BiAgPd2 (Fm-3m, cubic) by GGA-PBEsol → lowest optical phonon at the zone centre (negative if imaginary) 106.2 cm⁻¹
RuNiAl2 (P4/mmm) by SevenNet-l3i5 (machine-learned potential) → lowest optical phonon at the zone centre (negative if imaginary) 105.1 cm⁻¹
W2O3S3 (Cmm2) by PET-OMat-S+D3(BJ) (machine-learned potential) (remark: doubtful: it relaxed to a cell whose proportions differ from the given one's by over 8%) → lowest optical phonon at the zone centre (negative if imaginary) -31.19 cm⁻¹
TaTiCa2O6 (P4/mmm, tetragonal) by SevenNet-0 (machine-learned potential) → lowest optical phonon at the zone centre (negative if imaginary) -76.29 cm⁻¹
SnCuO3 (R-3, rhombohedral) by MACE-MPA-0 (machine-learned potential) (remark: not the ground state) → lowest optical phonon at the zone centre (negative if imaginary) 109.0 cm⁻¹
Nb3WSi8 (Immm) by MACE-MPA-0 (machine-learned potential) → lowest optical phonon at the zone centre (negative if imaginary) 135.5 cm⁻¹
rock salt CaTe, under uniaxial strain of +2% in the [001] direction by PET-MAD-S 1.6 (machine-learned potential) → lowest optical phonon at the zone centre (negative if imaginary) 133.1 cm⁻¹
Ba2HfO4 (I4/mmm) by GGA-PBE → lowest optical phonon at the zone centre (negative if imaginary) 82.83 cm⁻¹, mean electronic relative permittivity 4.360, long-wavelength refractive index (mean over directions) 2.088, birefringence (extraordinary less ordinary index) 0.024
Hf2BaSrO6 (P4/mmm, tetragonal) by CHGNet 0.3.0 (machine-learned potential) → lowest optical phonon at the zone centre (negative if imaginary) 53.30 cm⁻¹
fct PtCo by MACE-MPA-0 (machine-learned potential) → lowest optical phonon at the zone centre (negative if imaginary) 146.9 cm⁻¹
tetragonal perovskite TiBaO3, under uniaxial strain of -0.5% in the [001] direction by GGA-PBEsol → lowest optical phonon at the zone centre (negative if imaginary) -131.5 cm⁻¹
AlGaSc2N4 (Pmm2, orthorhombic) by PET-MAD-S 1.6 (machine-learned potential) → lowest optical phonon at the zone centre (negative if imaginary) -213.7 cm⁻¹
Cu3Co3RuNb (P-4m2, tetragonal) by SevenNet-l3i5 (machine-learned potential) → lowest optical phonon at the zone centre (negative if imaginary) 61.08 cm⁻¹
NaLiCu2Se2 (P4mm) by PW91 → lowest optical phonon at the zone centre (negative if imaginary) 73.72 cm⁻¹
half-Heusler BiNiSc, ε_biax = -0.8% in the (001) plane by GGA-PBE → lowest optical phonon at the zone centre (negative if imaginary) 172.4 cm⁻¹
CrTaSe4 (Cmmm) by SevenNet-l3i5 (machine-learned potential) → lowest optical phonon at the zone centre (negative if imaginary) -45.05 cm⁻¹
NbMo2 (Fmmm) by MACE-MPA-0 (machine-learned potential) → lowest optical phonon at the zone centre (negative if imaginary) 140.8 cm⁻¹
SnCr3O8 (C2/m, monoclinic) by MACE-MPA-0 (machine-learned potential) → lowest optical phonon at the zone centre (negative if imaginary) 116.8 cm⁻¹
1T-NiTe2, ε_biax = +2% in the (0001) plane by LDA → lowest optical phonon at the zone centre (negative if imaginary) 79.66 cm⁻¹
GaInAs2 (P3m1, trigonal), ε_biax = +1.6% in the (0001) plane by GFN1-xTB (tight binding) → lowest optical phonon at the zone centre (negative if imaginary) 15.91 cm⁻¹
ZrGeO4 (P-4m2, tetragonal) by WC → lowest optical phonon at the zone centre (negative if imaginary) -49.16 cm⁻¹
Si3Ge2Sn (P3m1, trigonal), ε_biax = +1% in the (0001) plane by GFN1-xTB (tight binding) → lowest optical phonon at the zone centre (negative if imaginary) 39.14 cm⁻¹
In2SeS (P3m1, trigonal) by LDA → lowest optical phonon at the zone centre (negative if imaginary) 25.38 cm⁻¹
GaS (R-3m), +2.4% biaxial strain in the (0001) plane, other dimensions held by SevenNet-0+D3(BJ) (machine-learned potential) → lowest optical phonon at the zone centre (negative if imaginary) 46.60 cm⁻¹
alpha-PtO2 (P-3m1, trigonal), ε_biax = +1.2% in the (0001) plane by LDA → lowest optical phonon at the zone centre (negative if imaginary) 512.8 cm⁻¹
GeSi5N8 (I-4, tetragonal), ε_biax = +4.5% in the (100) plane by r²SCAN → lowest optical phonon at the zone centre (negative if imaginary) 225.6 cm⁻¹, mean electronic relative permittivity 4.699, long-wavelength refractive index (mean over directions) 2.168
Ag2La (P6/mmm, hexagonal) by rev-vdW-DF2 → lowest optical phonon at the zone centre (negative if imaginary) 76.34 cm⁻¹
Cr2MoO9 (Cmmm) by SevenNet-0 (machine-learned potential) → lowest optical phonon at the zone centre (negative if imaginary) -487.8 cm⁻¹
CrVO4-type VInO4 by GGA-PBEsol → lowest optical phonon at the zone centre (negative if imaginary) 101.9 cm⁻¹, mean electronic relative permittivity 4.138, long-wavelength refractive index (mean over directions) 2.034
Zn2RbAsS (I-4m2, tetragonal) by PET-MAD-S 1.6 (machine-learned potential) → lowest optical phonon at the zone centre (negative if imaginary) 36.26 cm⁻¹
VNiZn (Imm2) by PET-OMat-S (machine-learned potential) → lowest optical phonon at the zone centre (negative if imaginary) 152.3 cm⁻¹
Ti2CaSrO6 (I-42m, tetragonal), sheared by +4.5% between the [100] and [001] axes by MACE-MPA-0 (machine-learned potential) → lowest optical phonon at the zone centre (negative if imaginary) -53.60 cm⁻¹